## Bi₃As₅Te₆ [Pm, #6]
r2SCAN meta-GGA results
minimum first-shell coordination distance d_min of Bi: 2.786 angstrom
first-shell Bi bond distance (max.): 3.226 angstrom